| Formula | Case | Functional | Remark | Result |
|---|---|---|---|---|
| low-density a-InGaZnO4 model with ρ = 5.24 g·cm⁻³ | Ga atom (bonded to 4 O at 1.82 to 1.87 Å) (the lower in coupling of 2 such), defect-free, melt-quenched sample 8 | HSE06 on r²SCAN geometries | such values missed their lab check; a learned potential made the glass | ⁷¹Ga QCC (C_Q) -14.1 MHz |
| α-quartz SiO2(0001) with 9.7 geminal silanols per nm² | W atom (in C12H31N4W; bonded to 4 N, and to O of the surface) of reacted W(NtBu)2(NMe2)2 (turned into C12H31N4W (with H from the slab, on O)), coverage 0.70 per nm² | r²SCAN ΔSCF on r²SCAN+rVV10 geometries | its lab check passed, but had no case like this; its calibration, in a metal, may not carry over; other products may be lower; less sure for a transition metal in a compound | binding energy Eb of the tungsten 4f7/2 level with respect to the vacuum level of the surface without adsorbates (calibrated to one measured line) 38.65 eV |